Calculated properties

GGA-PBEsol predicts that MgNbRuAl (F-43m, #216) has an effective mass of electrons of 0.30 m_0.